According to r2SCAN meta-GGA, In8SSeTe6 [Cmm2] (P = 1 GPa) has a lattice constant a of 7.048 Å, a lattice constant b of 11.84 Å, a lattice constant c of 11.81 Å, a density of 6.049 g/cm³, a mean distance to the nearest neighbour of 2.893 Å and a shortest distance from Te to its first shell of neighbours of 2.815 Å.